DFT results

Within optB88-vdW//rev-vdW-DF2, atomic O adsorbed on Ru(0001) precovered with 1.9 (EtCp) per nm² (1.59 nm² cell) (remark: the same calculation in rev-vdW-DF2 missed its lab check on clean surfaces) is found to have a ΔEf [H2O(g)/H2(g) reference] of -0.61 eV.